First-principles data

Q: What does r2SCAN+rVV10 give for Ca4Bi2Se in No. 122?
A: The energy of formation is -1.38 eV/atom.

Task: estimate the r2SCAN+rVV10 result for KCuZrTe3 in No. 63.
Answer: energy of formation -0.95 eV/atom

Q: What does r²SCAN give for LiCaAu in F-43m?
A: The energy of formation is -0.48 eV/atom.

Q: What does r2SCAN+rVV10 give for Cu2SiSe3 in No. 5?
A: The energy of formation is -0.33 eV/atom.

Q: What does r2SCAN+rVV10 give for TlTcO4Cl2 in No. 82?
A: The energy of formation is -1.05 eV/atom.

Q: What does r2SCAN+rVV10 give for Na2Hf3Pd5 in No. 99?
A: The energy of formation is -0.56 eV/atom.

Task: estimate the PBE result for LuTiRu2 in No. 225.
Answer: energy of formation -0.49 eV/atom

Q: What does r2SCAN+rVV10 give for LuAlO3 in No. 62?
A: The energy of formation is -3.68 eV/atom.